Computed values

## GaNSnY4 (Cmcm)
r²SCAN results
principal EFG component Vzz at the N site: 3.63 ×10²¹ V/m²
N quadrupolar asymmetry parameter ηQ: 0.02
size of the N NMR quadrupolar coupling CQ: 1.80 MHz
highest N NQR frequency: 1.35 MHz